| formula | case | theory | remark | Si-F distance at the transition state (a bond that the reaction forms) [Å] | O-H distance at the transition state (a bond that the reaction forms) [Å] | F-H distance at the transition state (a bond that the reaction breaks) [Å] | Si-O distance at the transition state (a bond that the reaction breaks) [Å] | lower bound on the transition state's imaginary frequency [cm-1] |
|---|---|---|---|---|---|---|---|---|
| α-cristobalite SiO2(101) with 4.9 NH2 per nm² | etch step (*O)SiF3 + HF(g) → *OH + SiF4(g) (HF breaking the last Si-O back bond; once the site has reacted with 2 HF), 1.63 nm² surface cell | r²SCAN+rVV10 | the surface is metastable, as it has a lower form | 1.66 | 1.32 | 2.19 | 1.74 | 840 |